Calculated properties

HISS+SOC run on ordered PtS0.75Se0.75Te0.5 [No. 8], sheet, layer number N = 1 finished: calculated smallest direct gap = 0.937 eV
r2SCAN meta-GGA run on Y5Sc4In4 [No. 2] finished: lattice constant a = 4.750 Å, lattice constant b = 8.987 Å, lattice constant c = 8.987 Å